GGA-PBEsol run on CuOSeY [P4/nmm], at 5 GPa finished: static permittivity = 17
r²SCAN run on BaBrH3Sr [C2/m] finished: static permittivity = 11
GGA-PBEsol run on Al3GaO4 [P1], -2.4% uniaxial strain along [001] finished: static permittivity = 7
r²SCAN run on PoS3Sr4 [Pm-3m] finished: static permittivity = 15
PBEsol+U run on chalcopyrite CuGaTe2 (remark: doubtful) finished: static permittivity = 14
r²SCAN run on GeO7Sc2Si [Cm], -0.75% biaxial strain in the (001) plane finished: static permittivity = 11
GGA-PBEsol run on CLaN2O2Y [P3m1] finished: static permittivity = 13
r²SCAN run on Cs3Li2P2Rb [Pm] finished: static permittivity = 14
r²SCAN run on Al5As2P3 [R3m], +1.5% biaxial strain in the (0001) plane, other dimensions held finished: static permittivity = 10
r2SCAN+D3(BJ) run on RbAgO2 [C2/c] finished: static permittivity = 6
GGA-PBEsol run on Se3TeZn4 [Cm] (remark: doubtful) finished: static permittivity = 9
GGA-PBEsol run on elpasolite AgBiCl6Cs2, -1.6% biaxial strain in the (001) plane finished: static permittivity = 13
r2SCAN+D3(BJ)-ATM run on Li2O [Pnma], +1.2% biaxial strain in the (001) plane finished: static permittivity = 14 [experimental value: unstrained Li2O (Fm-3m): static permittivity 6 (at 7-15 GHz, before irradiation, microwave cavity perturbation)]
GGA-PBEsol run on AsCaGaO [P63mc], on the lattice of CaAlAsO finished: static permittivity = 14
GGA-PBEsol run on monoclinic Cu2S3Si [Cc], +3.6% uniaxial strain along [001], other dimensions held (remark: doubtful) finished: static permittivity = 12
r2SCAN+D3(BJ) run on Al2Te3 [Cc] finished: static permittivity = 10
r²SCAN run on BaLi2O4Sn [I-42m] finished: static permittivity = 11
GGA-PBEsol run on Mg3ZnSe4 [Cm] finished: static permittivity = 8
r²SCAN run on BiNaTe2 [R-3m] finished: static permittivity = 46
GGA-PBEsol run on chalcopyrite N2SiZn, +2.4% biaxial strain in the (001) plane finished: static permittivity = 10
GGA-PBEsol run on Ga2BP3 [P3m1] (remark: doubtful) finished: static permittivity = 12
r²SCAN run on Ag2AsO6Ta [P-1] finished: static permittivity = 13
r2SCAN+D3(BJ)-ATM run on MgLaNO [Pmc21] finished: static permittivity = 15
r²SCAN run on CaCu2Se4Si [I-42m] finished: static permittivity = 10